Simulation summary

Task: estimate the r2SCAN on HSE06 geometries result for a vanadium substitutional in Si (defect charge 0, total spin 1/2, point symmetry close to D2d) (remark: the ground state is unsure; sensitive to the k-mesh).
Answer: N↑ − N↓ summed over all Si atoms -0.34 electrons and N↑ − N↓ summed over all V atoms 1.34 electrons